Simulation summary

crystal	space group	experiment	method	remark	E_form [eV/atom]
Ba2ZrMnO6	P4/mmm, No. 123	-	GGA-PBE	-	-2.70
Cd4P2Se	P-6m2	-	GGA-PBEsol	-	-0.08
Ga5NSb4	P4/mmm, No. 123	-	r²SCAN	-	0.40
Fe4CoNi	Amm2, No. 38	-	r²SCAN	doubtful: it includes the strain energy of another functional's geometry	-0.10
MgMnSeTe	Pm, No. 6	-	GGA-PBE	doubtful: it includes the strain energy of another functional's geometry	-0.65
WZrSSe3	P3m1	-	PBE+D3(BJ)	-	-0.86
ZrSi	Fm-3m	ZrSi (phase not stated): formation enthalpy = -155 kJ/mol (298 K)	PET-OMat-S (machine-learned potential)	-	-0.70
GeInSbS4	I-4m2	-	GGA-PBE	-	-0.25
MoPd2NiGe2	P-4m2, No. 115	-	MACE-MPA-0 (machine-learned potential)	-	-0.23
ordered W0.25Mo0.75C	Pmm2, No. 25	-	rSCAN	doubtful: it includes the strain energy of another functional's geometry	-0.23
ordered MoS1.5Se0.5	Pmm2, No. 25	-	r²SCAN+rVV10	doubtful: it includes the strain energy of another functional's geometry	-0.97
PbB2VO6	R-3, No. 148	-	GGA-PBEsol	-	-2.18
Pt8PI	P-4, No. 81	-	LDA	doubtful: it includes the strain energy of another functional's geometry	0.11
SrMgF4	P4/mmm	-	GGA-PBE	-	-3.55
LaCu2	P6/mmm, No. 191	-	SCAN	doubtful: it includes the strain energy of another functional's geometry	-0.24
Nb4AsP3	C2	-	SevenNet-0 (machine-learned potential)	-	-0.87